orthorhombic FeCo9 (No. 38), uniaxially strained by -2% along [010]
functional: PBE
unit cell dimension a: 4.074 Å
b: 2.447 Å
c: 21.81 Å
mass per unit volume: 8.954 g cm⁻³
average nearest-neighbor distance: 2.447 Å
smallest first-neighbour distance of iron: 2.447 Å

orthorhombic TiW (No. 65)
functional: AM05+SOC
DOS at the Fermi level: 1.464 states/eV per atom
average electron speed at the Fermi level: 3.738 10⁵ m/s